## Ag2GeSeS2 in No. 36
HSE06 hybrid DFT results
theoretical minimum direct band gap: 1.48 eV
theoretical electronic band gap E_g with SOC included: 1.47 eV

## SrAgHg in No. 62
r2SCAN meta-GGA results
atomic volume: 27.0 A^3/atom